We ran r²SCAN+rVV10 on RbHg2PaBr6 (#14) and found that its shortest Pa–Br bond length is 2.71 Å, its shortest Rb–Br bond length is 3.41 Å and its shortest Hg–Br bond length is 3.46 Å.
We ran r2SCAN on Ca5ZnPb3 (P63/mcm) and found that its shortest Ca–Zn bond length is 3.09 Å and its shortest Ca–Pb bond length is 3.25 Å.
We ran r²SCAN+U+rVV10 on Li2Mn2Br7 (#12) and found that its shortest Mn–Br bond length is 2.49 Å and its shortest Li–Br bond length is 2.63 Å.
When CaNiCu (#74) is calculated with r2SCAN, the dNN(Cu–Cu) is 2.54 Å, the shortest Ni–Cu bond length is 2.56 Å and the shortest Ca–Ni bond length is 2.99 Å.
When NaUSn2S6 (R3) is calculated with r²SCAN+rVV10, the shortest Sn–S bond length is 2.53 Å, the shortest U–S bond length is 2.63 Å and the shortest Na–S bond length is 2.78 Å.
When BaAuGa2Ge (#119) is calculated with r2SCAN, the dNN(Ga–Ga) is 2.65 Å, the shortest Au–Ga bond length is 2.67 Å, the shortest Ga–Ge bond length is 2.67 Å and the shortest Ba–Ga bond length is 3.53 Å.
When MgCdO2 (#59) is calculated with r2SCAN, the shortest Mg–O bond length is 2.09 Å and the shortest Cd–O bond length is 2.25 Å.
When MgHfCoPt (#216) is calculated with r2SCAN, the shortest Hf–Co bond length is 2.75 Å, the shortest Mg–Co bond length is 2.75 Å and the shortest Mg–Pt bond length is 2.75 Å.
When ErI3 (#12) is calculated with r²SCAN+rVV10, the shortest Er–I bond length is 2.99 Å.
We ran r²SCAN+U on Ce6TaO12 (R-3) and found that its shortest Ta–O bond length is 2.02 Å and its shortest Ce–O bond length is 2.28 Å.
When Ta2FePdSn2 (I-42d) is calculated with r2SCAN, the shortest Ta–Fe bond length is 2.56 Å, the shortest Fe–Sn bond length is 2.60 Å and the shortest Pd–Sn bond length is 2.65 Å.
We ran r2SCAN on SrZn2Ga2 (I4/mmm) and found that its dNN(Zn–Zn) is 2.53 Å, its shortest Zn–Ga bond length is 2.61 Å and its shortest Sr–Zn bond length is 3.28 Å.
We ran r2SCAN on MgHfAgIn (#99) and found that its shortest Mg–Ag bond length is 2.82 Å, its shortest Hf–Ag bond length is 2.97 Å and its shortest Hf–In bond length is 3.09 Å.
When V6W3Mo (#11) is calculated with r2SCAN, the shortest V–Mo bond length is 2.61 Å, the shortest V–W bond length is 2.61 Å and the dNN(V–V) is 2.63 Å.
We ran r2SCAN on Mg3Ag2Au (#123) and found that its shortest Mg–Au bond length is 2.82 Å and its shortest Mg–Ag bond length is 2.86 Å.
When Ta2Fe3Si (#194) is calculated with r2SCAN, the dNN(Fe–Fe) is 2.35 Å, the shortest Fe–Si bond length is 2.43 Å and the shortest Ta–Si bond length is 2.82 Å.